Calculated properties

Calculations on neutral O at an interstitial site (O(i)) in cubic Ti2C (carbon-rich, 24 atoms/cell) with DFT-PBEsol (remark: doubtful: it includes the strain energy of another functional's geometry) yield a formation energy E_f of -6.27 eV.
With DFT-r2SCAN, we obtain for a substitutional Fe impurity at the Ru site (Fe(Ru)) (site 2 of 2) in orthorhombic OsRu3B8 in #38 (sublattice concentration 1/9) a density of states within about 0.4 eV of the Fermi energy of 0.220 states/eV per atom.
Calculations on Cd substituting for In (11-fold site) in Ag3In4 in Amm2 (6.25% Cd) with DFT-r2SCAN yield a density of states within about 0.4 eV of the Fermi energy of 0.319 states/eV per atom.
Calculations on trigonal Hf3MoW2C3N3 in #157 with MACE-MPA-0 (machine-learned potential) yield a G_VRH of 88.84 GPa, a Young's modulus (Voigt–Reuss–Hill average) of 235.2 GPa, a highest Γ-point phonon frequency of the simulation cell of 458.5 cm-1 and an excess enthalpy over a mechanical mixture of P3m1 HfMoCN and P3m1 HfWCN of 2.077 meV/atom.
Calculations on a substitutional N impurity at the S site (N(S)) in orthorhombic ordered InSe0.5S0.5 in #31 (doped with 25% nitrogen) with DFT-PBEsol yield a theoretical E_gap (HOMO-LUMO) of 0.000 eV.
Calculations on a neutral S vacancy (V(S)) (site 2 of 3) in trigonal WNbS3Te in #156 (24 atoms per supercell) with r²SCAN+rVV10 (remark: doubtful) yield a density of states within about 0.4 eV of the Fermi energy of 0.542 states/eV per atom.
With PBE+D3(BJ), we obtain for monoclinic NbW3S5Te3 in #8 (remark: doubtful) a density of states within about 0.4 eV of the Fermi energy of 0.251 states/eV per atom.
Calculations on Ruddlesden-Popper Ba2PbO4 in #139 with GLLB-SC yield a theoretical smallest valence-to-conduction band gap at the same k-point of 3.275 eV.